BLYP predicts that monoclinic Ca2WO5 in #5 (remark: doubtful: it includes the strain energy of another functional's geometry) has a formation energy from the elements of -2.92 eV/atom.

TM gives a Bi substitutional on S (site 2 of 3) in monoclinic Ga2S3 in #9 (1 in 18) a calculated energy separation between the highest filled and lowest empty states of 0.050 eV.

r²SCAN predicts that monoclinic Zr4N5 in #12 has a cell parameter a of 10.78 angstrom, a unit cell dimension b of 3.224 angstrom and a cell parameter along the c axis of 8.120 angstrom.

MS0 predicts that rhombohedral ZnInAsTe (11-20) in #160 (10.7 Å film) has an electron affinity (EA) of 4.14 eV.